Computed values

compound, symmetry, case, theory, remark, result
HfZrGa6, "I4mm, no. 107", -, PET-OMat-S (machine-learned potential), -, formation enthalpy -0.4 eV/atom
Sr2HfTiO6, "Amm2, no. 38", +3% biaxial strain in the (001) plane, GLLB-SC, doubtful, direction-averaged hole mass mh (harmonic mean) 1.874 m₀